Calculated properties

Li3Y6Al2In (Immm, orthorhombic) by HSE06 hybrid DFT -> volume per atom 24.9 Å³/atom
AuCuIn4 (I422) by r2SCAN meta-GGA -> formation energy per atom -0.10 eV per atom
CsKIn2O2 (Cm, monoclinic), strained +3.6% in shear between [001] and [010] by HISS -> calculated minimum direct band gap 2.088 eV, energy difference ΔE with respect to the unstrained lattice 1.768 meV per atom, shear stress 0.605 GPa
TiCu2Al (Fm-3m), -0.8% biaxial strain in the (001) plane by MS0 -> D(E) averaged from about 0.2 eV below to about 0.2 eV above E_F 0.392 states/eV per atom, mean carrier speed at the Fermi energy 5.384 10⁵ m/s, energy difference ΔE with respect to the unstrained lattice 0.909 meV per atom, direction-averaged in-plane stress σ_ip (positive for tension) -0.956 GPa
ZrTiFeAl3 (R3m) by EAM (force field) (remark: doubtful: it relaxed to a cell whose proportions differ from the given one's by over 8%) -> bulk modulus 115 GPa
Zr3SeS2 (R32) by GFN1-xTB (tight binding) -> transverse wave speed c_T in a polycrystalline solid 2.433 km/s, Θ_D (elastic) 293.9 K
NbFePt2 (P4/mmm, tetragonal) by r2SCAN+SOC -> D(E) averaged from about 0.2 eV below to about 0.2 eV above E_F 0.859 states/eV per atom, maximum local spin moment 2.550 μB, magnitude of the largest atomic orbital magnetic moment 0.060 μB
Cs4ZnAs2 (R-3m) by DFT-LDA -> formation energy per atom -0.48 eV per atom
ZrIrAgIn (F-43m), on the lattice of ZrIrCuIn by HSE06 hybrid DFT -> calculated band gap E_g 0.00 eV
Li3H3I2ClBr3 (Cm, monoclinic), +1% biaxial strain parallel to (001), zero out-of-plane strain by GGA-PBEsol -> static dielectric constant κ 6.3
TiCu3 (P63/mmc, hexagonal) by r2SCAN meta-GGA -> formation energy per atom -0.02 eV per atom
AgZn3 (I4/mmm, tetragonal), lattice fixed to that of PdZn3 by GGA-PBEsol -> (ρλ)_c 9.166 10⁻¹⁶ Ω m²
Zn2HfO4 (C2/m, monoclinic) by mBEEF -> CBM effective mass 0.37 m₀
Pt4Cd (R-3m) by GGA-PBEsol -> volume per atom 15.6 Å³/atom
TlAlPAs (P-4m2, tetragonal) by GGA-PBEsol -> calculated band gap E_g 0.19 eV
ZrNi2Sn (P63/mmc, hexagonal) by WC -> D(E) averaged from about 0.2 eV below to about 0.2 eV above E_F 0.698 states/eV per atom